Computed values

* H6K2Ti (#189): DFT (LDA) hole effective mass mh* harmonically averaged over directions 2.892 m_e
* AuCaCu (#44): DFT (LDA) electronic DOS in a window of about ±0.2 eV centered on the Fermi energy 0.355 states/eV per atom